Simulation summary

Cs4PdTe2Cl2 (Cmmm), (110) surface by r2SCAN+rVV10 → specific surface energy 0.30 J m⁻²
Mo2Ga2C (P63/mmc) by r2SCAN → formation energy per atom -0.15 eV per atom
Sr<sub>2</sub>Si<sub>2</sub>H<sub>7</sub> (P-3, no. 147) by r2SCAN → formation energy per atom -0.25 eV per atom
Mg<sub>8</sub>AlTe<sub>6</sub>Se<sub>3</sub> (P1, no. 1) by HSEsol → formation energy per atom -1.02 eV per atom
Th<sub>2</sub>ScSi<sub>2</sub> (P4/mbm, no. 127) by r2SCAN → compression modulus 95 GPa
Mg<sub>5</sub>Tl<sub>2</sub>In<sub>12</sub>Si<sub>5</sub>As<sub>4</sub>P<sub>20</sub> (I-42m, no. 121) by r2SCAN → magnetic moment 0.00 μ_B/atom
Hf<sub>5</sub>SiN<sub>3</sub> (P6<sub>3</sub>mc, no. 186) by r2SCAN → calculated band gap 0.00 eV
Pt3Ga2Si4 (P4/mbm) by r2SCAN → compression modulus 157 GPa
NbVO5 (P21/m) by HSE06 → calculated band gap 3.28 eV
Pt<sub>2</sub>CuSi<sub>2</sub> (P-3m1, no. 164) by r2SCAN → formation energy per atom -0.49 eV per atom
Ir<sub>8</sub>O (R-3m, no. 166), (0001) surface plane, slab: large by r2SCAN → hydrogen adsorption energy calculated with the r²SCAN functional -0.66 eV, ΔE<sub>ads</sub>(CH<sub>3</sub>) at the r²SCAN level 0.21 eV, r2SCAN adsorption energy of H relative to that of CH<sub>3</sub> -0.87 eV
BeGa2O4 (Pnma) by r2SCAN → magnetic moment 0.00 μ_B/atom